Calculated properties

Formula & Case & Functional & Remark & O 1s BE (vs. E$_{vac}$ of the adsorbate-free surface, one-point calibration to experiment) [eV] & O 1s relative binding energy (substrate line set to zero) [eV] \\
\hline
amorphous SiO$_2$ with a surface OH density of 4.1 nm⁻² & O atom (in a molecule with no bond to the surface; bonded to C; one of 2 alike) of intact adsorbed RuCpEt(CO)2, coverage 0.69 per nm² & PBEsol ΔSCF on r²SCAN+rVV10 geometries & its lab check passed, but had no case like this; one small patch, and a learned potential made the glass; the surface is metastable, as it has a lower form & 538.21 & 0.05 \\
amorphous HfO2 with 6.7 OH per nm² & surface O atom (bonded to 2 H and Hf; donating an H bond to O; 0.1 Å below the adsorbate-free surface's top heavy atom) beside reacted SiCl4 (split into Cl3Si (on O) and Cl (on Hf)), coverage 0.84 per nm² & PBEsol ΔSCF on r²SCAN+rVV10 geometries & its lab check passed, but had no case like this; one small patch, and a learned potential made the glass; other products may be lower & 538.75 & 4.24 \\
amorphous Al$_2$O$_3$ with a surface OH density of 7.2 nm⁻² & O atom (bonded to C, and to Al of the surface) of intact adsorbed RuCpEt(CO)2, coverage 0.90 per nm² & HSE06 ΔSCF on r²SCAN+rVV10 geometries & its lab check passed, but had no case like this; one small patch, and a learned potential made the glass; the surface is metastable, as it has a lower form & 538.95 & 2.96 \\